First-principles data

rev-vdW-DF2 gives CH2CH2I adsorbed on Ni(111) (remark: some starts fell apart, so it may be short-lived) a shortest C–Ni bond length between adsorbate and surface of 2.10 Å, a longest C-H bond length in the adsorbate of 1.14 Å, an adsorbate C–C bond length of 1.51 Å and an intramolecular C–I bond length of the adsorbed species of 2.24 Å. r2SCAN+rVV10 predicts that C₂H₂ on clean NiAl(110) (coverage 1.08 per nm², intact) has a shortest bond from adsorbate C to surface Ni of 2.08 Å, a shortest bond from adsorbate C to surface Al of 2.01 Å, a largest change in C–C bond distance upon adsorption of 0.194 Å and a largest adsorption-induced change in C-H bond length of 0.032 Å.